DFT results

When a (100)-oriented surface of tetragonal AgCa$_{2}$ (I4/mmm) (7.3 Å thick) is calculated with HSE06 (remark: doubtful: it includes the strain energy of another functional's geometry), the surface energy is 0.67 J m-2.